Calculated properties

a vacant O site near the interface of SiO2 on the (110) surface of Si0.75Ge0.25 strained to Si (distance to interface 1 = 5.1 Å, in a-SiO2, Si coordination number 2) was studied in HISS (remark: one site in one model; one charge is only metastable; the carrier is trapped on other atoms nearby; its rebonding leaves an atom further out short of a bond; the defect moves or rebonds away from this site; the same calculation in HSE06 missed its lab check), where its E(+1/0) − EV, with EV of Si0.75Ge0.25 equals -1.09 eV.